With one-shot HSE06 on r2SCAN+rVV10 orbitals and geometries, we obtain for a wurtzite AlN (10-10) slab model (space group P63mc, 6 cation layers, no substrate) (2×1 cell, with 2 HCl taken up on each face per 31 Å² cell) (remark: not checked against measurements) a surface energy γ (mean of both faces, relative to the crystal and free HCl at 0 K) of -0.74 J/m², an energy with respect to bulk wurtzite (P63mc) and gas-phase HCl at 0 K of -118.6 meV per cation and an adsorption energy per HCl relative to the bare film (negative if favorable) of -2.987 eV.
Calculations on wurtzite GaN with Be on 2.08% of the cation sites and O on 2.08% of the anion sites (stress-free, one quasi-random Ga47BeN47O cell) with r2SCAN meta-GGA (remark: not checked against measurements) yield an a of 3.179 Å and a lattice constant c of 5.171 Å.
Calculations on Mo (space group No. 229) (in compression along [110], other stresses relaxed) with r2SCAN meta-GGA yield a strain perpendicular to both the compression axis and [001] at 11% axial shortening of 4.9 %, a strain perpendicular to both the compression axis and [001] at 12% axial shortening of 5.3 %, a strain perpendicular to both the compression axis and [001] at 13% axial shortening of 5.6 % and a strain perpendicular to both the compression axis and [001] at 14% axial shortening of 5.8 %.
With scalar-relativistic CCSD(T), we obtain for an isolated neutral Na–Zn atom pair (lowest electronic state found, relative to the separate atoms) (remark: not checked against measurements) an interaction energy ΔE_int at 0.15 Å of 11040.9 eV, an interaction energy ΔE_int at 0.2 Å of 6323.7 eV, an interaction energy ΔE_int at 0.25 Å of 4042.6 eV, an interaction energy ΔE_int at 0.3 Å of 2656.4 eV, an interaction energy ΔE_int at 0.35 Å of 1789.8 eV and an interaction energy ΔE_int at 0.4 Å of 1246.5 eV.
With HSE06 on r2SCAN geometries, we obtain for an In atom (neighbours O at 2.03, 2.07, 2.09, 2.25 and 2.34 Å; nearest metal Ga at 3.22 Å; 5.47 Å from the defect) at an O vacancy holding one H (charge 0; as H on metal; the missing O was bonded to 1 Ga and 2 Zn; nearest metals Ga at 1.7 Å, Zn at 2.1 Å, In at 2.6 Å, Zn at 3.0 Å and Zn at 3.4 Å) in amorphous InGaZnO4 (remark: a learned potential made the glass; this form is never the stable one in HSE06) a s-projected atomic spin population (PAW sphere) of 0.005 electrons, a spin-up minus spin-down p occupancy of the atom's PAW sphere of 0.002 electrons and an on-site d spin population (PAW sphere) of 0.000 electrons.
Calculations on an O vacancy (charge +2; 1.9 Å into the amorphous Al2O3 from the interface; nearest its centre are O at 1.8 Å, Al at 2.0 Å and O at 2.0 Å) in a stack of a-HfO2-coated a-Al2O3 with PBEsol on HSE06 geometries (remark: atoms' shifts narrowly missed their lab check; one small model of the interface; includes a wider rearrangement of the stack) yield a defect-induced Hf 4f BE shift in the initial-state approximation (one atom, 2.5 Å from the defect center) of 0.33 eV, a defect-induced O 1s BE shift in the initial-state approximation (one atom, 2.6 Å from the defect center) of 0.81 eV, a defect-induced O 1s BE shift in the initial-state approximation (one atom, 2.8 Å from the defect center) of 0.39 eV, a defect-induced O 1s BE shift in the initial-state approximation (one atom, 3.0 Å from the defect center) of 0.91 eV, a defect-induced O 1s BE shift in the initial-state approximation (one atom, 3.1 Å from the defect center) of 0.53 eV and an initial-state O 1s BE shift due to the defect for the atom with the lower of 2 distinct values 3.4 Å from its center of 0.00 eV.
With harmonic transition-state theory on rev-vdW-DF2, we obtain for dissociation of adsorbed Ru(CH2CHCCH2) into Ru* and CH2CHCCH2* on Ru(10-15) (remark: this method missed its lab check on barriers) a log10 kf(200 °C) in s⁻¹ of 3.8, a log10 kf(300 °C) in s⁻¹ of 5.4, a log10 kf(400 °C) in s⁻¹ of 6.6 and a log10 kb (s⁻¹ per site, unit coverages) at 300 °C of 5.3.
Calculations on P63mc ZnO containing 2.6×10²¹ cm⁻³ of Sb_Zn substitutional defects (6.25% of Zn sites) (periodic array of neutral dopants, at the undoped r2SCAN lattice, site symmetry 1, no spin-orbit coupling) with LAK on r2SCAN geometries (remark: not checked against measurements; another form is close in energy, and other methods may prefer it) yield an electron Fermi energy (EF − Ec) from the unperturbed host band structure at the same carrier concentration of 1.737 eV and a DOS(EF) of the pristine host under equivalent rigid-band electron doping of 3.3e+21 per eV per cm³.
With ωB97M-V//ωB97X-D3(BJ), we obtain for the gas-phase dissociation n-C4F9⁺ → C2F5⁺ + C2F4 (parent molecule: nonafluorobutyl radical) (remark: not checked against measurements) an energy of dissociation at 0 K of 1.86 eV.
Calculations on the etch step (*NH)2(*O)SiF + HF(g) + H2O(g) → (*NH)2SiF2 + *OH + H2O(g) (HF breaking the Si-O back bond, with H2O as the proton's relay) on a-Si2N2O slab carrying 1.7 NH2, 3.4 OH and 3.4 NH per nm² of surface (at the Si that starts bonded to F at 1.59, O at 1.64, N at 1.69 and N at 1.71 Å, whose 1.64 Å bond breaks, 1.18 nm² cell) with r2SCAN+rVV10 (remark: its edge-sharing tetrahedra may be unusually reactive; one patch of a glass that a learned potential made; one site of one small amorphous model; the surface is metastable, as it has a lower form) yield a zero-point vibrational energy (ZPVE) correction to the reaction energy, with reactants and products at infinite separation of 0.09 eV.
Calculations on substitutional Fe on the Al site at the (111) intrinsic stacking fault in Al (space group No. 225) with r2SCAN meta-GGA yield a magnetic moment of Fe at the site nearest the fault plane of 2.43 μB and a magnetic moment of Fe far from the fault of 2.35 μB.
With transition-state theory on optB88-vdW//r2SCAN+rVV10, we obtain for HfCl4 adsorbed on a full inhibitor layer of bis(dimethylamino)dimethylsilane (bound by SiMe2(NMe2)2 + H* → SiC4H12N* + C2H7N; 1.9 per nm²) on amorphous RuO2 film on Ru(0001) bearing 3.8 OH/nm² (model of the native oxide on Ru) (1.57 nm² cell) (remark: not checked against measurements; its electronic state is in doubt; one patch of a glass that a learned potential made; with estimated vibrations) a log10 of the molecular desorption rate constant in s⁻¹ at 150 °C of 11.7.
With r2SCAN+rVV10//rev-vdW-DF2, we obtain for O-precovered Rh(111) (6.0 O per nm²) with adsorbed OH (1.01 nm² cell) (remark: the same calculation in rev-vdW-DF2 missed its lab check on clean surfaces; the slab's lower magnetic state isn't used) a ΔE_form (ref. H2O(g) and H2(g)) of 0.27 eV and an E_ads − E_ads(clean surface), positive if weaker of 0.46 eV.
With DD-PBE0, we obtain for the N dopant at the O site of amorphous Ga-Zn-O with cation ratio Ga:Zn = 5:1 (at an O site originally bonded to Ga at 1.82 Å, Ga at 1.84 Å, Ga at 1.95 Å) (remark: a learned potential made the glass; not checked against measurements, and a related check on crystals missed; a single hole may be bound too weakly; one site in one model; may include the glass's own relaxation) a (0/-1) level's depth below the conduction band minimum of 1.72 eV and a (0/-1) level relative to the valence band maximum of 2.93 eV.
Calculations on an In atom (neighbours O at 2.13, 2.14, 2.18, 2.21, 2.21 and 2.46 Å; nearest metal Zn at 3.22 Å; 2.63 Å from the defect) at interstitial H (charge +1; as a hydroxyl; nearest metals Zn at 2.4 Å, In at 2.6 Å, In at 2.6 Å, Ga at 2.9 Å and Ga at 3.0 Å) in amorphous indium gallium zinc oxide with an atomic ratio of In:Ga:Zn = 1:2:1 with LAK on r2SCAN geometries (remark: such values missed their lab check, which had only other elements; a learned potential made the glass) yield a C_Q (e²qQ/h) of ¹¹⁵In of 147 MHz and a ηQ of 0.41.
With HSE06-D3(BJ)//r2SCAN+rVV10, we obtain for the etch step *Zr + *OH + HF(g) + H2O(g) → *Zr-F + H2O(g) + H2O(g) (HF turning OH into H2O, with H2O as the proton's relay) on hydroxylated m-ZrO2(-111) (4.5 bridging OH nm⁻²) (1.33 nm² cell) (remark: not checked against measurements) a total co-adsorption energy of the two molecules in the initial state, negative for binding of -2.07 eV, an energy change of reaction, separated reactants to products after desorption of -0.53 eV, a reaction energy from the separated reactants to the adsorbed products, before desorption of -2.32 eV and a desorption energy of the two gaseous products together of 1.79 eV.